Calculated properties

crystal, system, theory, remark, result
free-standing (100) slab of antipolar orthorhombic (Pbca) Hf0.5Zr0.5O2 with 2 cation layers, "Miller indices referred to a 10.0 × 5.2 × 5.1 Å cell, alternating Hf and Zr planes, clean surface", PBEsol on r2SCAN+rVV10 geometries, not checked against measurements; it may have no barrier to the lower form; only metastable, E_surf (mean of both faces) 1.67 J/m2; relative energy ΔE referenced to monoclinic P21/c bulk 1422.6 meV per cation; absolute vacuum-level difference between the two surfaces 0.00 eV
a free-standing (010) film of 6 cation layers cut from non-polar orthorhombic (Pbcn) ZrO2, "indexed on a 5.0 × 5.6 × 5.2 Å cell, bare", r2SCAN+rVV10, not checked against measurements; the Pbcn crystal isn't quite a minimum; it may have no barrier to the lower form; only metastable, E_surf (mean of both faces) 2.83 J/m2; relative energy ΔE referenced to monoclinic P21/c bulk 909.5 meV per cation; energy relative to the most stable structure found for this film 406 meV per cation